Simulation summary

BaMnAs2 (Pmm2, orthorhombic) was studied in r2SCAN meta-GGA, where its magnetic moment equals 0.0 μ_B/atom.
MnRhBi2 (P-3m1) was studied in r2SCAN+rVV10 (remark: the magnetic order is undecided), where its magnetic moment equals 0.0 μ_B/atom.
HgO (P4122) was studied in r2SCAN+rVV10, where its magnetic moment equals 0.0 μ_B/atom.
hexagonal Laves phase Mn2Co3Ge (P63/mmc, hexagonal) was studied in r2SCAN meta-GGA, where its magnetic moment equals 2.1 μ_B/atom.
Within r2SCAN+rVV10, LaNI (C2/m, monoclinic) is found to have a magnetic moment of 0.0 μ_B/atom.
CsCl-type ScZn was studied in DFT (PBE), where its magnetic moment equals 0.0 μ_B/atom.
Within r2SCAN meta-GGA, LiPdP (P-3m1, trigonal) is found to have a magnetic moment of 0.0 μ_B/atom.
Within HSE06+D3, CuSbSCl2 (Cmc21, orthorhombic) is found to have a magnetic moment of 0.0 μ_B/atom.
Ni2SBr2 (P63/mmc, hexagonal) was studied in r2SCAN+rVV10, where its magnetic moment equals 0.0 μ_B/atom.
sodium orthoborate (P21/m, monoclinic) was studied in r2SCAN meta-GGA, where its magnetic moment equals 0.0 μ_B/atom.
Ta3B4C (R-3m, rhombohedral) was studied in DFT (PBE), where its magnetic moment equals 0.0 μ_B/atom.
Within r2SCAN+rVV10, InAsF6 (R-3, rhombohedral) is found to have a magnetic moment of 0.0 μ_B/atom.
Within r2SCAN meta-GGA, Be6C2N (I4/mmm, tetragonal) is found to have a magnetic moment of 0.0 μ_B/atom.
Within r2SCAN meta-GGA, Sc2TiVC4 (Pmmn) is found to have a magnetic moment of 0.0 μ_B/atom.
Ag3Co2F7 (P-1, triclinic) was studied in r2SCAN+U (remark: the magnetic order is undecided), where its magnetic moment equals 0.0 μ_B/atom.
Li4Ga2GeAs2 (I-4m2) was studied in r2SCAN meta-GGA, where its magnetic moment equals 0.0 μ_B/atom.
Within r2SCAN+U, Fe7O10 (C2/m, monoclinic) is found to have a magnetic moment of 0.0 μ_B/atom.
Within DFT (PBE), LuNiAl2 (Cmcm) is found to have a magnetic moment of 0.0 μ_B/atom.
Within r2SCAN meta-GGA, Pd5Cu10Sn3 (P4mm, tetragonal) is found to have a magnetic moment of 0.0 μ_B/atom.
Sr3YV2O8 (Cm) was studied in r2SCAN meta-GGA (remark: the magnetic order is undecided), where its magnetic moment equals 0.0 μ_B/atom.
Within r2SCAN meta-GGA, Li6PdSn (Fm-3m, cubic) is found to have a magnetic moment of 0.1 μ_B/atom.
PaRu2Os2B4 (P42, tetragonal) was studied in r2SCAN meta-GGA, where its magnetic moment equals 0.0 μ_B/atom.
Tl2VO2(AsO4) (Pmc21, orthorhombic) was studied in r2SCAN meta-GGA, where its magnetic moment equals 0.0 μ_B/atom.
Within r2SCAN meta-GGA, SrIrO3 (R-3c, rhombohedral) is found to have a magnetic moment of 0.2 μ_B/atom.
BaMn2PuO6 (P4/mmm, tetragonal) was studied in r2SCAN+U, where its magnetic moment equals 1.2 μ_B/atom.
Within r2SCAN meta-GGA, Cs3MnH5 (I4/mcm, tetragonal) is found to have a magnetic moment of 0.0 μ_B/atom.
CaY2Ni2Si4 (Cmcm) was studied in r2SCAN meta-GGA, where its magnetic moment equals 0.0 μ_B/atom.
beta-rhenium dioxide was studied in r2SCAN meta-GGA, where its magnetic moment equals 0.0 μ_B/atom.
Li2TcO3 (C2/c, monoclinic) was studied in r2SCAN meta-GGA, where its magnetic moment equals 0.0 μ_B/atom.
Within HSE06 hybrid DFT, Li2BaTiO4 (I-42m, tetragonal) is found to have a magnetic moment of 0.0 μ_B/atom.
Within r2SCAN meta-GGA, Na5(C2)(CN)(CN2) (Imm2, orthorhombic) is found to have a magnetic moment of 0.0 μ_B/atom.
Within r2SCAN meta-GGA, BaWON2 (Amm2, orthorhombic) is found to have a magnetic moment of 0.0 μ_B/atom.